{"formula": "amorphous InGaZnO4 of low density (4.75 g/cm³)", "case": "O atom (bonded to 3 In and 1 Zn; 3.03 Å from the defect) at an O vacancy holding one H (charge -1; as H on metal; the missing O was bonded to 3 In; nearest metals In at 2.0 Å, In at 2.2 Å, In at 2.3 Å, Ga at 3.2 Å and Zn at 3.6 Å)", "xc": "HSE06 on r2SCAN geometries", "remark": "such values missed their lab check; a learned potential made the glass; it may ionize in a larger cell; metals trap two of the electrons, and in HSE06 such forms are almost never as stable as charge +1", "C_Q(¹⁷O) [MHz]": 2.43}